Simulation summary

- Cu(dmap) adsorbed on Al/Cu-terminated η2-CuAl(001) (axes b < c < a), dmap: 1-dimethylamino-2-propoxide: rev-vdW-DF2 nearest-neighbor distance from adsorbate Cu to surface Cu 2.42 Å, shortest interfacial Cu–Al bond, adsorbate Cu to surface Al 2.51 Å, shortest interfacial O–Al bond, adsorbate O to surface Al 1.81 Å, length of the longest C-C bond within the adsorbed species 1.53 Å, intra-adsorbate Cu–O bond length 2.07 Å, intra-adsorbate C–O bond length 1.42 Å